crystal  method  remark  electron barrier [eV]  hole barrier [eV]
cubic Ca(110)/orthorhombic perovskite YScO<sub>3</sub>(100) contact  r2SCAN+rVV10 with HSE06 band edges  this method failed a lab check: a barrier's change between two metals on one substrate  1.70  4.61
WSi<sub>2</sub>/GaP(100) contact  r2SCAN with HSE06 band edges  this method failed a lab check: a barrier's change between two contacts on one III–V crystal; this method failed a lab check: a barrier's change between two nitrides or other such compounds on Si or Ge  1.24  0.997
face-centered cubic Pd(111)/trigonal SrSb<sub>2</sub>O<sub>6</sub>(10-11) contact  r2SCAN+rVV10 with HSE06 band edges  this method failed a lab check: a barrier's change between two metals on one substrate  1.54  3.31
Pm-3m HoHg(110) on C2/m Sc2Si2O7(110), fit 2  r2SCAN+rVV10 with HSE06 band edges  this method failed a lab check: a barrier's change between two metals on one substrate; 4f levels left out  1.29  5.10